orthorhombic K4NaAgCl6 (#65) was studied in revPBE+D3(BJ), where its calculated band gap equals 2.93 eV. Within r2SCAN+rVV10, cubic WRu3 (#221) (on the lattice of NbRu3) is found to have a bulk modulus of 301 GPa. hexagonal LiAg2 (#189) (-2.4% uniaxial strain along [1-100]) was studied in RPBE, where its energy relative to the unstrained cell equals 2.072 meV/atom and its uniaxial stress, positive in tension equals -1.286 GPa. rhombohedral LuGa2AlO6 (#146) was studied in DFT (LDA), where its calculated band gap equals 3.14 eV. Within WC, an atomically thin sheet of IrAsI (-3% biaxial strain in its plane) is found to have a density of states within about 0.2 eV of the Fermi level of 0.860 states/eV per atom. Within vdW-DF, MgCd2Se3 (P21) (+0.5% uniaxial strain along [010]) is found to have a calculated smallest direct gap of 1.456 eV. Within revPBE, an atomically thin sheet of GeBi2SeTe3 (remark: doubtful) is found to have an ionization potential of 5.78 eV. Within DFT-HSE06, a sheet of GeSb2SeTe3 (+1.2% biaxial strain in its plane) (remark: doubtful: the step to a band edge, which was taken from another method's bands, may not hold here) is found to have an ionization potential of 5.28 eV.